DFT results

the gas-phase dissociative ionization e⁻ + Mg(NHMe)(NEtMe) → Mg(NHMe) + NEtMe⁺ (rearranged) + 2 e⁻ | PBE0-D3(BJ)//ωB97X-D3(BJ) (remark: not checked against measurements) | 0 K thermochemical threshold energy 8.01 eV
gaseous GaCl2(NiPr2)⁺, doublet, cation of: dichloro(diisopropylamido)gallium | ωB97X-D3(BJ) (remark: the ion is at best metastable) | net Hirshfeld charge on the Ga atom 0.56 e | Hirshfeld net atomic charge on each chlorine -0.11 e | Hirshfeld charge on the diisopropylamido ligand 0.66 e | Hirshfeld atomic spin population of gallium 0.03 | spin population (Hirshfeld) of each chlorine atom 0.01 | Hirshfeld spin population on the N(iPr)2 ligand 0.96
alpha-quartz SiO₂ (P3₂21), complex formed by a silicon vacancy and an interstitial hydrogen atom (V(Si)–Hᵢ), lowest-energy configuration for each charge state | DFT-HSE06 (remark: the supercell may bias an open shell's anisotropy; depends on the cell's size; not checked against measurements) | thermodynamic transition level ε(+1/0) relative to the valence band maximum at a hydrostatic volumetric strain of -1.5% 2.438 eV | thermodynamic transition level ε(+1/0) relative to the valence band maximum at a hydrostatic volumetric strain of +1.5% 2.353 eV | CTL (+1/0) referenced to the valence band edge, -2% in-plane biaxial strain on (001) 2.437 eV | defect level E(+1/0) − E_v in the most stable orientation, uniaxially stressed along [100] to -1% strain 2.400 eV | defect level E(+1/0) − E_v in the most stable orientation, uniaxially stressed along [100] to +1% strain 2.358 eV
polar o-Hf₀.₅Zr₀.₅O₂ with 12.5% of the cations replaced by Y and 3.12% of the O sites left vacant as compensation, (111) film biaxially strained by 0%, one Hf₁₄Zr₁₄Y₄O₆₂ SQS, P reversal in 32 f.u., lowest path found, path unconstrained | HSE06 on r2SCAN+rVV10 geometries | calculated bandgap (at the transition state) 5.00 eV
AlN, hafnium at the aluminum position (Hf(Al)), charge -1, spin 1, about Cs symmetry, nucleus: N with 4 Al at 1.84 to 1.91 Å, 3.53 Å from the atom with the most spin | r2SCAN on HSE06 geometries (remark: the ground state is unsure; in a test radical the isotropic part was over 25% off the all-electron value) | isotropic part of the nitrogen-14 hyperfine tensor 27.9 MHz | ¹⁴N dipolar HFCC A_dip (A∥ = A_iso + 2A_dip) 1.72 MHz
polar o-Hf₀.₅Zr₀.₅O₂ with 6.25% of the cations replaced by Er and 1.56% of the O sites left vacant as compensation, biaxially strained (0%) (001) film, single Hf₁₅Zr₁₅Er₂O₆₃ SQS, coherent polarization reversal, O-crossing path through Pbcm (cation planes traversed) | r2SCAN+rVV10 (remark: 4f levels left out) | volume per cation site at the transition state 33.10 Å³ | calculated bandgap (at the transition state) 3.81 eV
adsorbate-free Ru(0001), O atom (bonded to H and C, and to Ru of the surface) of intact adsorbed tBuOH, at a coverage of 0.99/nm² | PBEsol ΔSCF on r2SCAN+rVV10 geometries (remark: not checked against measurements) | core-level O 1s binding-energy shift (relative to O bonded to H and C in gaseous tBuOH, after adding the adsorbate-free surface's work function) -0.45 eV
cubic AuAl₂ (Fm3̄m), free-standing 2.9 nm thick (100) film, 19-atomic-layer slab, Al termination on both surfaces, 300 K, current ∥ [001] | RPBE on rescaled r2SCAN geometries (remark: not checked against measurements) | Sharvin conductance per width G_Sh/W at a Fermi-level offset of -0.2 eV 27.4 G₀/nm | Sharvin conductance per width G_Sh/W at a Fermi-level offset of -0.1 eV 27.5 G₀/nm | Sharvin conductance per width G_Sh/W at a Fermi-level offset of +0.1 eV 28.4 G₀/nm | Sharvin conductance per width G_Sh/W at a Fermi-level offset of +0.2 eV 26.1 G₀/nm
zinc-blende GaAs (F-43m), Zr on Ga's site, in its lowest form at each charge | DFT-r2SCAN | one third of the trace of the isotropic elastic dipole tensor, Tr(P)/3, in the +1 charge state with the Fermi energy at the valence-band edge (positive if the defect expands the lattice) 6.8 eV
Pd2Al3 (P-3m1), free-standing 0.8 nm thick (10-10) film, 7 atomic layers, both faces Al-terminated | RPBE on rescaled r2SCAN geometries (remark: not checked against measurements) | energy per atom relative to the bulk crystal at 0 K (excess atoms referenced to Al metal) 0.309 eV atom⁻¹ | nominal-area surface energy γ (0 K, excess atoms at the chemical potential of bulk Al metal) 1.22 J/m2
amorphous In-Ga-Zn oxide (In:Ga:Zn = 3:1:1), O atom (bonded to 2 In and 1 Ga; 3.91 Å from the defect) at an O vacancy with one H 3.9 Å away (charge -1; as H on metal; the missing O was bonded to 2 In and 1 Zn; the metals nearest to the vacant site are Ga at 1.1 Å, Zn at 1.8 Å, Zn at 2.0 Å, In at 3.3 Å and Zn at 3.4 Å) | DFT-r2SCAN (remark: not checked against measurements; a learned potential made the glass; it may ionize in a larger cell; metals trap two of the electrons, and in HSE06 such forms are almost never as stable as charge +1; without the cell's charged background, about 0.2 eV higher per unit of positive charge; with the core hole its sign may differ) | O 1s BE shift (initial state only) vs. mean O BE of the defect-free film -0.44 eV | O 1s binding energy shift without final-state effects, relative to the same atom in the absence of the defect -0.08 eV
(001)-oriented polar orthorhombic Hf₀.₅Zr₀.₅O₂ (space group Pca2_1) between short-circuited (110)-oriented molybdenum electrodes, 8 cation layers thick, ordered cation sublattice, bcc Mo matched to the film's in-plane cell, single-domain model with abrupt interfaces, polarization taken relative to cubic fluorite, Ru-substituted first electrode plane at the top interface | PBEsol with a finer k-mesh on r2SCAN+rVV10 geometries (remark: not checked against measurements; an electrode reconstructed) | E_up − E_down per unit area -0.73 J/m2
elementary step CHCHCHCHCCH* + * → CHCCHCHCCH* + H* on W(110) | rev-vdW-DF2 (remark: not checked against measurements) | reaction energy with each species adsorbed separately -1.10 eV
pristine Si-O bond near the interface of a HfO₂/SiO₂ stack on the Si(110) substrate, 1.0 Å into the amorphous SiO2 from interface 1, the upper (110) face of Si against SiO2, total charge 0, reaction: among the atoms of Si-O + H2O, a step that breaks O-H and forms O-H, O-Hf and Si-O | DFT-HSE06 (remark: one path at one site in one model; a more direct path may be much lower; an end point may not be fully relaxed; may include a change elsewhere in the stack; not checked against measurements) | transition-state energy relative to the isolated neutral site and gas-phase H₂O 1.09 eV
the reaction HI* → H* + I* on Ir(111) precovered with 2.9 CH2CHCH2 per nm², 1.03 nm² cell | harmonic transition-state theory on r2SCAN+rVV10//rev-vdW-DF2 (remark: the same calculation in rev-vdW-DF2 missed its lab check on clean surfaces' barriers; an adsorbed state may be short-lived; no saddle, as the path falls straight to the products) | log10 k_fwd (s⁻¹) at 200 °C 12.7 | log10 k_fwd (s⁻¹) at 300 °C 12.8 | log10 k_fwd (s⁻¹) at 400 °C 12.8
Pb single atom on free-standing 1L 1T-PtSe₂ with one V_Pt, adsorbed from below | r2SCAN+rVV10 (remark: this method missed its lab check; the atom pulls one of the sheet's from its place) | atom height above the monolayer mid-plane -1.94 Å